r²SCAN run on BiH3S3O12 in P6_3, #173 finished: abs(CQ) for H = 0.212 MHz, highest pure quadrupole resonance frequency of hydrogen = 0.167 MHz, electric field gradient (EFG) Vzz at sulfur nuclei = 4.44 ×10²¹ V/m², asymmetry parameter of the electric field gradient at S = 0.50, abs(CQ) for S = 7.46 MHz, highest pure quadrupole resonance frequency of sulfur = 3.88 MHz
r²SCAN+U run on Rb2Co(SO4)2·6H2O in P21/c finished: abs(CQ) for Co = 108 MHz, highest pure quadrupole resonance frequency of cobalt = 23.2 MHz, electric field gradient (EFG) Vzz at sulfur nuclei = -0.69 ×10²¹ V/m², asymmetry parameter of the electric field gradient at S = 0.66, abs(CQ) for S = 1.16 MHz, highest pure quadrupole resonance frequency of sulfur = 0.620 MHz
r²SCAN+U+rVV10 run on MnBiRbI6 in P312, #149 finished: abs(CQ) for Bi = 12.3 MHz, highest pure quadrupole resonance frequency of bismuth = 2.05 MHz, electric field gradient (EFG) Vzz at manganese nuclei = -0.31 ×10²¹ V/m², asymmetry parameter of the electric field gradient at Mn = 0.00, abs(CQ) for Mn = 2.46 MHz, highest pure quadrupole resonance frequency of manganese = 0.737 MHz
r²SCAN run on Sr2Pt4InSn3 in P-4m2 finished: abs(CQ) for In = 35.2 MHz, highest pure quadrupole resonance frequency of indium = 5.87 MHz
r²SCAN run on Rb2ThMo3O12 in C2/c finished: abs(CQ) for Th = 1209 MHz, highest pure quadrupole resonance frequency of thorium = 322 MHz
r²SCAN run on GaAu5Sb in P4/mmm, #123 finished: abs(CQ) for Sb = 146 MHz, highest pure quadrupole resonance frequency of antimony = 43.8 MHz
r²SCAN+rVV10 run on AlSrAs in Pnma, #62 finished: abs(CQ) for Al = 9.37 MHz, highest pure quadrupole resonance frequency of aluminum = 2.71 MHz, electric field gradient (EFG) Vzz at arsenic nuclei = 13.8 ×10²¹ V/m², asymmetry parameter of the electric field gradient at As = 0.23, abs(CQ) for As = 104 MHz, highest pure quadrupole resonance frequency of arsenic = 52.3 MHz
r²SCAN run on Ga2CuRu in Cmme, #67 finished: abs(CQ) for Cu = 10.1 MHz, highest pure quadrupole resonance frequency of copper = 5.07 MHz
r²SCAN+rVV10 run on RbIBr4 in C2/c, #15 finished: abs(CQ) for I = 2595 MHz, highest pure quadrupole resonance frequency of iodine = 778 MHz
r²SCAN run on Ga2CoCa in Cmcm, #63 finished: abs(CQ) for Co = 22.7 MHz, highest pure quadrupole resonance frequency of cobalt = 4.62 MHz, electric field gradient (EFG) Vzz at gallium nuclei = 8.40 ×10²¹ V/m², asymmetry parameter of the electric field gradient at Ga = 0.03, abs(CQ) for Ga = 34.7 MHz, highest pure quadrupole resonance frequency of gallium = 17.4 MHz
r²SCAN run on YRhZn in Pnma finished: abs(CQ) for Zn = 7.61 MHz, highest pure quadrupole resonance frequency of zinc = 2.20 MHz
r²SCAN run on CrSc6O12 in R-3, #148 finished: abs(CQ) for Cr = 4.26 MHz, highest pure quadrupole resonance frequency of chromium = 2.13 MHz
r²SCAN run on Al3PdRh2Zr2Hf in Amm2, #38 finished: abs(CQ) for Pd = 123 MHz, highest pure quadrupole resonance frequency of palladium = 36.8 MHz
r²SCAN run on TaNb2Ge in I-4 finished: abs(CQ) for Ge = 31.4 MHz, highest pure quadrupole resonance frequency of germanium = 5.18 MHz
r²SCAN run on InNbO4 in P2/c finished: abs(CQ) for Nb = 44.1 MHz, highest pure quadrupole resonance frequency of niobium = 7.19 MHz
r²SCAN run on InMnLi2S4 in P2/m, #10 finished: abs(CQ) for In = 23.4 MHz, highest pure quadrupole resonance frequency of indium = 3.89 MHz
r²SCAN+rVV10 run on Fr2TeBr4Cl2 in I4/mmm, #139 finished: abs(CQ) for Br = 274 MHz, highest pure quadrupole resonance frequency of bromine = 137 MHz, electric field gradient (EFG) Vzz at chlorine nuclei = 16.4 ×10²¹ V/m², asymmetry parameter of the electric field gradient at Cl = 0.00, abs(CQ) for Cl = 32.4 MHz, highest pure quadrupole resonance frequency of chlorine = 16.2 MHz
r²SCAN run on CuScSnS3 in Cmc21 finished: abs(CQ) for Sc = 4.66 MHz, highest pure quadrupole resonance frequency of scandium = 0.997 MHz, electric field gradient (EFG) Vzz at tin nuclei = -8.41 ×10²¹ V/m², asymmetry parameter of the electric field gradient at Sn = 0.02
r²SCAN+rVV10 run on C3H6Cl4CuN2O in P2_1/c, #14 finished: abs(CQ) for O = 7.85 MHz, highest pure quadrupole resonance frequency of oxygen = 2.16 MHz
r²SCAN run on ZrHfP in Pnma, #62 finished: abs(CQ) for Zr = 6.23 MHz, highest pure quadrupole resonance frequency of zirconium = 1.69 MHz, electric field gradient (EFG) Vzz at phosphorus nuclei = 2.58 ×10²¹ V/m², asymmetry parameter of the electric field gradient at P = 0.38
r²SCAN run on Mg2BiSbO6 in R3, #146 finished: abs(CQ) for Sb = 24.8 MHz, highest pure quadrupole resonance frequency of antimony = 7.43 MHz
r²SCAN run on Ta2Nb3Al in Cmmm finished: abs(CQ) for Al = 2.06 MHz, highest pure quadrupole resonance frequency of aluminum = 0.559 MHz
r²SCAN run on Sc4CuAl in Cm finished: abs(CQ) for Al = 9.50 MHz, highest pure quadrupole resonance frequency of aluminum = 2.63 MHz
r²SCAN run on Na3Ga3Te2O12 in Ia-3d finished: abs(CQ) for Ga = 9.99 MHz, highest pure quadrupole resonance frequency of gallium = 5.00 MHz, electric field gradient (EFG) Vzz at tellurium nuclei = 5.75 ×10²¹ V/m², asymmetry parameter of the electric field gradient at Te = 0.00, electric field gradient (EFG) Vzz at oxygen nuclei = 12.9 ×10²¹ V/m², asymmetry parameter of the electric field gradient at O = 0.43